Simulation summary

- N on O's site in a stack of amorphous HfO2 between TiN(001) electrodes with 5.2 more O per nm², 2.1 Å from the outermost electrode layer at interface 1, site with 1 Hf + 1 Ti nearest neighbours, areal density 8.6×10¹³ cm⁻²: LAK (remark: one site in one model) change in the electrode's Bader electron count caused by the defect -0.11, atoms-in-molecules (AIM) net charge on the nitrogen atom -1.45 e